| compound | method | remark | result |
|---|---|---|---|
| P-3m1 TiSe2(0001) on P-3m1 La2O3(0001) | r2SCAN+rVV10 | - | minimum interfacial distance 2.98 Å; potential step due to the interface dipole 0.23 eV |
| junction between AlGaN (Al content 25%) and AlGaN (Al content 62.5%), pseudomorphic on GaN(0001) | HSE06+SOC | - | conduction band offset ΔEc (positive if lower in Al₀.₂₅Ga₀.₇₅N) 0.454 eV; calculated energy gap of Al₀.₂₅Ga₀.₇₅N 3.683 eV; calculated energy gap of Al₀.₆₂₅Ga₀.₃₇₅N 4.310 eV |
| junction between HgMgSe (Hg content 18.75%) and GaAsSb (Sb content 25%), pseudomorphic on InP(110) | HSE06+SOC | - | valence band offset ΔEv (positive if lower in GaAs₀.₇₅Sb₀.₂₅) -1.597 eV; calculated energy gap of Hg₀.₁₈₇₅Mg₀.₈₁₂₅Se 2.463 eV; calculated energy gap of GaAs₀.₇₅Sb₀.₂₅ 0.501 eV |
| Ir (111)/Si-terminated La₂SiO₅ (010) (X1 oxyorthosilicate type) interface | r2SCAN+rVV10 | - | equilibrium interfacial distance d0 2.08 Å |
| Ir (001)/HfO₂ (1̄11) (baddeleyite structure) interface | r2SCAN+rVV10 | - | equilibrium interfacial distance d0 1.57 Å |
| monoclinic TaSb₂ (101̄) on a monoclinic ZnV₂O₆ (101̄) substrate | r2SCAN+rVV10 with HSE06 band edges | this method failed a lab check: a barrier's change between two metals on one substrate | ΦBn 0.94 eV; ΦBp 2.64 eV |
| junction between InAs and InAsP (P content 87.5%), pseudomorphic on GaSb(001) | HSE06+SOC | - | conduction band offset ΔEc (positive if lower in InAs) 0.411 eV; valence band offset ΔEv (positive if lower in InAs₀.₁₂₅P₀.₈₇₅) 0.184 eV; calculated energy gap of InAs 0.263 eV; calculated energy gap of InAs₀.₁₂₅P₀.₈₇₅ 0.858 eV |
| largely disordered Pb₃Pd–ZrO₂ interface, with 7 O/nm² at the interface | DFT-r2SCAN | a learned potential made the glass; this method failed its lab check | EWF 4.786 eV |